Calculations on a (10-10)-oriented CdS2Sn surface (P63mc) (14.1 Å film) with HISS (remark: doubtful: the cells may differ in a second way, such as a distortion that only some of them made, so their differences needn't come from the stated change) yield a calculated band gap of 1.98 eV.

Calculations on F incorporated on the O sublattice (3-fold site) in CoNa2O4Sn (P2/m) (1 in 16) with DFT (PBEsol) yield a substitution energy of -0.50 eV.

Calculations on Se substituting for O (6-fold site) in SrCu2O3 (Cmmm) (1 in 18) with DFT (PBEsol) yield a density of states within about 0.4 eV of the Fermi level of 0.309 states/eV per atom.

With DFT (r2SCAN), we obtain for Te substituting for W in WAs2 (C2/m) (1 in 12) a lattice constant a of 9.195 Å, a lattice constant b of 3.482 Å, a lattice constant c of 7.648 Å, a mean distance from the doped site to its 11 nearest neighbours of 3.061 Å and a change in volume per atom of 3.749 %.

With DFT (LDA), we obtain for La2ScZn (P4mm) a density of states within about 0.4 eV of the Fermi level of 1.237 states/eV per atom.

Calculations on Bi incorporated on the Cd sublattice in wurtz-stannite Ag2CdS4Si (1 in 4) with DFT (PBEsol) yield a net spin moment of the cell of 1 μB and a largest spin moment on one atom of 0.286 μB.

With DFT (r2SCAN), we obtain for a (1 0 0)-oriented Ag4Lu surface (I4/m) (9.9 Å film) a density of states within about 0.2 eV of the Fermi level of 0.445 states/eV per atom.

Calculations on a neutral H interstitial in Ba2O10Ru3 (P-1) (30-atom cell) with DFT (PBEsol) yield a density of states within about 0.4 eV of the Fermi level of 0.537 states/eV per atom.

Calculations on Ir incorporated on the Ti sublattice in orthorhombic perovskite BTO (25% Ir) with DFT (LDA) yield a net spin moment of the cell of 1 μB and a largest spin moment on one atom of 0.539 μB.

Calculations on W incorporated on the Si sublattice in Mn5Si3-type Si3Y5 (1 in 12) with r²SCAN+SOC yield a density of states within about 0.4 eV of the Fermi level of 0.604 states/eV per atom.

With optB88-vdW, we obtain for η-AuSn4 (Ccce) a density of states within about 0.2 eV of the Fermi level of 0.440 states/eV per atom.

Calculations on Nb incorporated on the Hf sublattice in Al5Cr2Hf (C2/m) (1 in 4) with r²SCAN+rVV10 (remark: doubtful: the cells may be in different spin or electronic states, so their differences needn't come from the stated change) yield a substitution energy of -3.74 eV.

Calculations on CoGe2NiZr2 (Pmc21) with hybrid DFT (HSE06) yield an energy of formation of -0.71 eV per atom.

With DFT (LDA), we obtain for the (311) surface of fcc Ir (Fm-3m) (10.4 Å film) a work function of 5.37 eV. As measured, Ir (fcc (A1), Fm-3m) has a work function of 5.4 eV.

With DFT (PBEsol), we obtain for neutral In on the Ga site (site 2 of 5) in ordered BaIn0.5Ga3.5 (P-4m2) (30-atom cell) a density of states within about 0.4 eV of the Fermi level of 0.276 states/eV per atom.

Calculations on a 2D sheet of ordered MoS0.5Te1.5 (C2/m) (2 layers) with HISS+SOC yield an ionization potential of 4.79 eV.